Calculated properties

With DFT-r2SCAN, we obtain for ordered Cd0.25Zn0.75Pt in I4/mmm a heat of formation of -0.54 eV/atom.
Calculations on Ba2PbS3 in P-3m1 (P-3m1 site ordering, fraction of unlike pairs = 17%) with DFT-HSE06 yield a heat of formation of -1.70 eV/atom.
Calculations on BaRuF6 in R-3m with SOGGA (remark: doubtful: it includes the strain energy of another functional's geometry) yield a heat of formation of -2.57 eV/atom.
With DFT-PBEsol, we obtain for CaCrO2 in P4/mmm (remark: not the ground state) a heat of formation of -2.23 eV/atom.
With DFT-PBEsol, we obtain for K2ScTlCl6 in R3 (R3 site ordering, fraction of unlike pairs = 80%) a heat of formation of -1.88 eV/atom.
With rVV10, we obtain for ErSBr in Pmmn a heat of formation of -2.18 eV/atom.
With DFT-r2SCAN, we obtain for CoNiSi2 in P2_1 a heat of formation of -0.46 eV/atom.
With DFT-PBEsol, we obtain for IrCo2NiSi4 in Pmmm a heat of formation of -0.44 eV/atom.